Q: What does r2SCAN+rVV10 give for bis(cyclopentadienyl)dimethylhafnium adsorbed on disordered RuO<sub>2</sub> on Ru(0001) with an OH density of 3.8 nm⁻² (ruthenium native-oxide model) (1.57 nm² cell) (remark: a lower, reacted state exists; one patch of a glass that a learned potential made)?
A: The difference in cell dipole moment, after minus before adsorption (positive if its positive end points outward) is 1.14 e Å, the work function change ΔΦ on adsorption is -1.30 eV and the zero-point energy correction to the adsorption energy is 0.11 eV.

Q: What does r2SCAN+rVV10 give for bis(cyclopentadienyl)ruthenium adsorbed on amorphous Si<sub>2</sub>N<sub>2</sub>O (1.7 NH<sub>2</sub>/nm², 3.4 OH/nm², 3.4 NH/nm²) (1.18 nm² cell) (remark: one patch of a glass that a learned potential made; the slab has a lower form)?
A: The difference in cell dipole moment, after minus before adsorption (positive if its positive end points outward) is 0.28 e Å, the zero-point energy correction to the adsorption energy is 0.04 eV and the ΔS<sub>ads</sub>^harm at 250 °C, 1 bar is -164 J/(mol K).

Q: What does r2SCAN+rVV10 give for bis(ethylcyclopentadienyl)manganese adsorbed on clean Cu(111) (0.88 nm² cell) (remark: crowded by its periodic images; includes a change of spin, on which the methods differ by about 1 eV)?
A: The difference in cell dipole moment, after minus before adsorption (positive if its positive end points outward) is 0.82 e Å, the work function change ΔΦ on adsorption is -1.69 eV, the zero-point energy correction to the adsorption energy is 0.06 eV and the ΔS<sub>ads</sub>^harm at 250 °C, 1 bar is -247 J/(mol K).

Task: estimate the r2SCAN+rVV10 result for H2O adsorbed on a full inhibitor layer of butylphosphonic acid (bound by BuPO3H2 → PC4H10O3* + H*; 2.8 per nm²) on wurtzite-type CoO(0001) surface with a bridging OH coverage of 5.7 nm⁻² (model of the native oxide of Co) (1.40 nm² cell) (remark: includes a rearrangement of the surface).
Answer: difference in cell dipole moment, after minus before adsorption (positive if its positive end points outward) -0.31 e Å, zero-point energy correction to the adsorption energy 0.12 eV and ΔS<sub>ads</sub>^harm at 250 °C, 1 bar -155 J/(mol K)

Q: What does r2SCAN+rVV10 give for H2 adsorbed on AlN(0001), with NH2 on three in four of the top Al atoms and NH3 on the rest, carrying the product of N-H* + Ru(acac)3 → N-Ru(acac)2* + Hacac (1.00 nm² cell) (remark: the polar slab has an unscreened field; the precursor's own reaction is doubtful)?
A: The difference in cell dipole moment, after minus before adsorption (positive if its positive end points outward) is 0.00 e Å, the zero-point energy correction to the adsorption energy is 0.07 eV and the ΔS<sub>ads</sub>^harm at 250 °C, 1 bar is -84 J/(mol K).

Task: estimate the r2SCAN+rVV10 result for bis(ethylbenzene)molybdenum adsorbed on clean Co(0001) (1.47 nm² cell) (remark: the adsorbed molecule has a nearly broken bond).
Answer: difference in cell dipole moment, after minus before adsorption (positive if its positive end points outward) 1.32 e Å, work function change ΔΦ on adsorption -1.62 eV, zero-point energy correction to the adsorption energy -0.14 eV and ΔS<sub>ads</sub>^harm at 250 °C, 1 bar -183 J/(mol K)

Task: estimate the r2SCAN+rVV10 result for Mo(CO)6 adsorbed on bare WC(0001) with an outermost W layer (0.88 nm² cell).
Answer: difference in cell dipole moment, after minus before adsorption (positive if its positive end points outward) 0.06 e Å, work function change ΔΦ on adsorption -0.12 eV, zero-point energy correction to the adsorption energy -0.04 eV and ΔS<sub>ads</sub>^harm at 250 °C, 1 bar -251 J/(mol K)

Q: What does r2SCAN+rVV10 give for Mo(CO)6 adsorbed on Si(110) slab with one H adsorbed on each Si atom of the top layer (1.25 nm² cell)?
A: The difference in cell dipole moment, after minus before adsorption (positive if its positive end points outward) is 0.03 e Å, the zero-point energy correction to the adsorption energy is 0.01 eV and the ΔS<sub>ads</sub>^harm at 250 °C, 1 bar is -162 J/(mol K).

Q: What does r2SCAN+rVV10 give for H2 adsorbed on TiN(111), with a full layer of O in the places of the next N, and H on one O in three, carrying the product of O-H* + Ru(dmbd)(CO)3 → O-Ru(CO)3(dmbd·H)* (0.93 nm² cell) (remark: includes a rearrangement of the surface)?
A: The difference in cell dipole moment, after minus before adsorption (positive if its positive end points outward) is 0.02 e Å, the work function change ΔΦ on adsorption is -0.03 eV, the zero-point energy correction to the adsorption energy is 0.19 eV and the ΔS<sub>ads</sub>^harm at 250 °C, 1 bar is -121 J/(mol K).

Q: What does r2SCAN+rVV10 give for Mo(CO)6 adsorbed on GaN(0001) with every outermost Ga atom capped, 75% by OH and 25% by H<sub>2</sub>O (1.05 nm² cell) (remark: the polar slab has an unscreened field; the slab has a lower form)?
A: The difference in cell dipole moment, after minus before adsorption (positive if its positive end points outward) is 0.02 e Å, the zero-point energy correction to the adsorption energy is 0.01 eV and the ΔS<sub>ads</sub>^harm at 250 °C, 1 bar is -166 J/(mol K).

Task: estimate the r2SCAN+rVV10 result for bis(cyclopentadienyl)ruthenium adsorbed on Ru(0001), with a full layer of H in fcc hollows (1.01 nm² cell).
Answer: difference in cell dipole moment, after minus before adsorption (positive if its positive end points outward) 0.29 e Å, work function change ΔΦ on adsorption -0.53 eV, zero-point energy correction to the adsorption energy 0.01 eV and ΔS<sub>ads</sub>^harm at 250 °C, 1 bar -153 J/(mol K)

Task: estimate the r2SCAN+rVV10 result for tetrakis(ethylmethylamido)hafnium adsorbed on amorphous Si3N4 with 4.3 F and 4.3 NH per nm² (1.16 nm² cell) (remark: crowded by its periodic images; one patch of a glass that a learned potential made; the slab has a lower form).
Answer: difference in cell dipole moment, after minus before adsorption (positive if its positive end points outward) 0.51 e Å, zero-point energy correction to the adsorption energy 0.14 eV and ΔS<sub>ads</sub>^harm at 250 °C, 1 bar -262 J/(mol K)

Q: What does r2SCAN+rVV10 give for (cyclopentadienyl)tris(dimethylamido)hafnium adsorbed on 4H-SiC(0001) with each outermost Si atom capped by a single OH (0.98 nm² cell) (remark: on the hexagonally stacked one of this polytype's two terraces)?
A: The difference in cell dipole moment, after minus before adsorption (positive if its positive end points outward) is 0.02 e Å, the zero-point energy correction to the adsorption energy is 0.04 eV and the ΔS<sub>ads</sub>^harm at 250 °C, 1 bar is -216 J/(mol K).

Task: estimate the r2SCAN+rVV10 result for H2O adsorbed on a full inhibitor layer of trimethoxy(phenyl)silane (bound by SiPh(OMe)3 + H* → SiC8H11O2* + CH4O; 2.1 per nm²) on amorphous SiO<sub>2</sub> with 4.1 OH per 100 Å² of surface (1.45 nm² cell) (remark: one patch of a glass that a learned potential made; the slab has a lower form).
Answer: difference in cell dipole moment, after minus before adsorption (positive if its positive end points outward) 0.08 e Å, zero-point energy correction to the adsorption energy 0.12 eV and ΔS<sub>ads</sub>^harm at 250 °C, 1 bar -153 J/(mol K)

Q: What does r2SCAN+rVV10 give for H2 adsorbed on amorphous TiO2 with 4.1 OH per nm², carrying the product of O-H* + Mo(NMe2)4 → O-Mo(NMe2)3* + HNMe2 (1.46 nm² cell) (remark: one patch of a glass that a learned potential made; the precursor's own reaction is doubtful)?
A: The difference in cell dipole moment, after minus before adsorption (positive if its positive end points outward) is -0.01 e Å, the zero-point energy correction to the adsorption energy is 0.04 eV and the ΔS<sub>ads</sub>^harm at 250 °C, 1 bar is -66 J/(mol K).

Task: estimate the r2SCAN+rVV10 result for RuO4 adsorbed on hydroxylated monoclinic HfO2(-111), with 2.3 terminal OH and 2.3 bridging OH per nm² (1.31 nm² cell).
Answer: difference in cell dipole moment, after minus before adsorption (positive if its positive end points outward) -0.15 e Å, zero-point energy correction to the adsorption energy 0.05 eV and ΔS<sub>ads</sub>^harm at 250 °C, 1 bar -187 J/(mol K)